Computed values

cubic Au1 Pd1 Sn1 (F-43m) / PBEsol (remark: without LO-TO splitting) / top optical phonon: 166 cm-1
hexagonal Se2 Sn1 Zn1 (P63mc) / r2SCAN+rVV10 (remark: without LO-TO splitting) / top optical phonon: 232 cm-1